Simulation summary

Crystal; Space group; Case; Theory; Remark; Surface energy [J/m2]
FeB4; Pnnm; (010) surface, 10.5 Å film; GGA-PBE; doubtful: it includes the strain energy of another functional's geometry; 3.44
Cd2Zn3S4Se(11-20) surface; R3m; 5.9 Å thick layer; GGA-PBEsol; -; 0.45
wurtzite BN(11-20) surface; -; 3.8 Å thick layer; DFT-LDA; doubtful: it includes the strain energy of another functional's geometry; 3.05
Pt2Al3(10-10) surface; P-3m1; 3.6 Å thick layer; rSCAN; doubtful: it includes the strain energy of another functional's geometry; 2.01